DFT results

An As(Ga) center in GaP (charge -1, spin 1/2, about C3v symmetry, nucleus: P with 3 Ga at 2.32 Å, 3.17 Å from the atom with the most spin) was studied in HSE06 (remark: the isotropic part lacks core polarization), where its ³¹P A-tensor principal component of least magnitude equals 104 MHz, its middle principal phosphorus-31 HFC value by magnitude equals 104 MHz and its largest-magnitude eigenvalue of A(³¹P) equals 122 MHz. Within HSE06, P(Si)-V(Si) in O₄SiZr (space group I4₁/amd) (charge 0, spin 1/2, about Cs symmetry, nucleus: P with 4 O at 1.53 to 1.55 Å, part of the defect, 3.4 Å from the atom with the most spin) (remark: the isotropic part lacks core polarization) is found to have a ³¹P A-tensor principal component of least magnitude of -0.67 MHz, a middle principal phosphorus-31 HFC value by magnitude of -0.99 MHz and a largest-magnitude eigenvalue of A(³¹P) of 1.43 MHz.